According to r2SCAN ΔSCF on r2SCAN+rVV10 geometries, a surface Hf atom (bonded to 3 O and 3 F, and to O of the adsorbate; 2.7 Å below the adsorbate-free surface's top heavy atom) beside intact adsorbed MoO2Cl2 on non-crystalline HfO2 carrying 6.7 fluorine atoms per nm² of surface (coverage 0.84 per nm²) (remark: its lab check passed, but had no case like this; one small patch, and a learned potential made the glass; the surface is metastable, as it has a lower form; at best metastable, as a reacted form is lower; less sure for a transition metal in a compound) has a Hf 4f7/2 core-level shift with respect to the substrate line of 0.72 eV, an initial-state contribution to the substrate-referenced hafnium 4f7/2 binding-energy shift of 0.56 eV and a Hf 4f7/2 core-level shift from the substrate line (final-state part only) of 0.16 eV.